First-principles data

* amorphous InGaZnO4, Ga atom (bonded to 4 O at 1.83 to 1.93 Å), defect-free, quenched sample 8: r²SCAN (remark: such values missed their lab check; a learned potential made the glass) NQCC C_Q for Ga-71 21.8 MHz, asymmetry ηQ of the quadrupole coupling tensor 0.35